First-principles data

formula; system; method; remark; result
H/Ge(001)-(2×1), H-covered everywhere but the reaction site; reaction P(SiH3)3(g) → P(SiH3)2* + SiH3* (dissociative adsorption) at the two atoms of one dimer (bare Ge and bare Ge), surface supercell of 2.56 nm²; rev-vdW-DF2//r2SCAN+rVV10; r2SCAN+rVV10 missed its lab check on barriers; "E_a (relative to the adsorbed state) 0.63 eV; transition-state energy relative to the separated reactants -0.61 eV; backward reaction barrier 1.12 eV"
SiO2(101) (α-cristobalite, 4.9 single silanols/nm²); "reaction O-SiH3* + iPrOH → O-SiH2(OiPr)* + H2 (co-reactant's ligand exchange; following O-H* + SiH3(NiPr2) → O-SiH3* + HNiPr2; the grafted Si is bonded to one O of the surface), simulation cell of area 1.63 nm²"; HSE06-D3(BJ)//r2SCAN+rVV10 with a CCSD(T) cluster correction; "r2SCAN+rVV10 missed its lab check on barriers; a higher saddle may lie on the way"; "forward barrier from the adsorbed state 1.66 eV; transition-state energy relative to the separated reactants 0.78 eV; back-reaction barrier from the surface-bound products 2.25 eV"